First-principles data

Task: estimate the PBEsol0 result for 10H-ZnS (pressure: 3 GPa).
Answer: calculated smallest direct gap 3.983 eV
As measured, ZnS (cubic, F-43m) at ambient pressure has a band gap of 3.8 eV (single crystal).